Simulation summary

hydroxylated rutile SnO$_2$(110) with 4.7 terminal OH and 4.7 bridging OH per nm², reaction O-H* + SnH4 → O-SnH3* + H2 (first ligand exchange), in-plane supercell area 1.29 nm² by transition-state theory on RPBE//r2SCAN+rVV10 (remark: r2SCAN+rVV10 missed its lab check on barriers; sensitive to the slab's thickness) => log10 of the reaction rate per free site in s⁻¹ from the gas at 1 Torr and 100 °C -15.2, log10 of the reaction rate per free site in s⁻¹ from the gas at 1 Torr and 200 °C -11.6, log10 of the reaction rate per free site in s⁻¹ from the gas at 1 Torr and 300 °C -9.1, log10 of the reaction rate per free site in s⁻¹ from the gas at 1 Torr and 400 °C -7.4